L12 HoAl3: calculated and measured properties

Density: calculated: DFT-r2SCAN 5.44 g/cm³; DFT-PBE 5.35 g/cm³ | expt.: 5.324 g/cm³ (cubic, X-ray density)